DFT results

HSE06 ΔSCF on r2SCAN+rVV10 geometries run on fluorinated wurtzite ZnO(10-10), with 11.9 F per nm², surface Zn atom (bonded to 2 O and 2 F, and to Cl of the adsorbate; 2.6 Å below the adsorbate-free surface's top heavy atom) beside intact adsorbed MoO2Cl2, coverage 0.75 per nm² (remark: its lab check passed, but had no case like this; the surface is metastable, as it has a lower form; partly dissociated, with a bond stretched by over 18%; at best metastable, as a reacted form is lower; a bond of the surface opens) finished: ΔE_B(Zn 2p3/2) relative to the substrate line = 0.60 eV
PBEsol ΔSCF on r2SCAN+rVV10 geometries run on Ru(0001)-(2×2) with 0.25 ML of O in hcp sites, Zn atom (bonded to 2 C, and to Ru of the surface) of intact adsorbed ZnEt2, adsorbate coverage of 0.57 per nm² (remark: not checked against measurements; at best metastable, as a reacted form is lower) finished: work-function-corrected Zn 2p3/2 core-level shift relative to Zn bonded to 2 C in gaseous ZnEt2 (adsorbate-free surface Φ added) = -1.81 eV